{"formula": "Zr(0001) on top of ZrO2-terminated cubic perovskite-type BaZrO3(001)", "xc": "r²SCAN+rVV10", "interfacial separation [Å]": 2.02}
{"formula": "Cu3Au(111) on top of baryte-type BaSO4(100)", "xc": "r²SCAN+rVV10", "interfacial separation [Å]": 1.70}
{"formula": "Cd(0001) on top of Al2O3(11−20) (corundum type)", "xc": "r²SCAN+rVV10", "interfacial separation [Å]": 2.44}
{"formula": "Ir(111) on top of cubic perovskite-type KMgF3(110)", "xc": "r²SCAN+rVV10", "interfacial separation [Å]": 2.26}
{"formula": "Ni(111) on top of Ga2O3(0001) (corundum type)", "xc": "r²SCAN+rVV10", "interfacial separation [Å]": 2.00}
{"formula": "In(101) on top of ThH2-type Pt2Si(101)", "xc": "r²SCAN+rVV10", "interfacial separation [Å]": 1.92}
{"formula": "Al(001) on top of WC-terminated ζ-Fe2N-type W2C(110)", "xc": "r²SCAN+rVV10", "interfacial separation [Å]": 1.41}
{"formula": "Pt(111) on top of ZrO2(100) (polar orthorhombic hafnia type)", "xc": "r²SCAN+rVV10", "interfacial separation [Å]": 1.92}
{"formula": "Cu(111) on YTaO4(−111) (M′-fergusonite structure)", "xc": "r²SCAN+rVV10", "interfacial separation [Å]": 1.95}
{"formula": "Ta(110) on top of tugarinovite-type MoO2(010)", "xc": "r²SCAN+rVV10", "interfacial separation [Å]": 1.10}
{"formula": "Pd(001) on top of fluorite-type CdF2(111)", "xc": "r²SCAN+rVV10", "interfacial separation [Å]": 2.01}
{"formula": "Ag(001) on top of TiO2-terminated cubic perovskite-type SrTiO3(001)", "xc": "r²SCAN+rVV10", "interfacial separation [Å]": 2.43}